DFT results

* Na2Ba2SrAl4F20 in P21/c: r2SCAN meta-GGA mean Bader charge (Na) 0.91 e, mean Bader charge (Ba) 1.77 e, mean Bader charge (Sr) 1.77 e, mean Bader charge (Al) 2.64 e, mean Bader charge (F) -0.88 e